We ran RPBE on rescaled rev-vdW-DF2 geometries on interstitial nitrogen beneath the stepped Ru(10-15) surface (the most weakly bound atom of an adsorbed layer of 9.9 N atoms/nm² (10 per cell), with the others left on the surface, most stable site 2.15 to 4.3 Å deep) (remark: the same calculation in rev-vdW-DF2 missed its lab check on pure metals; reference state: metastable, as a structure with two adatoms bonded lies lower) and found that its energy referenced to nitrogen adsorbed on the surface is 1.08 eV. We ran BEEF-vdW on rescaled rev-vdW-DF2 geometries on Si-terminated hexagonal MoSi2(10-11) slab with N in a subsurface interstitial position (the most weakly bound atom of an adsorbed layer of 5.6 N atoms/nm² (4 per cell), with the others left on the surface, most stable site up to 2.15 Å deep) (remark: the same calculation in rev-vdW-DF2 missed its lab check on pure metals; the layer reconstructs the surface, and other reconstructions may be lower; metastable, as a structure with another adatom moved lies lower; reference state: metastable, as a structure with another adatom moved lies lower) and found that its energy referenced to nitrogen adsorbed on the surface is 0.71 eV.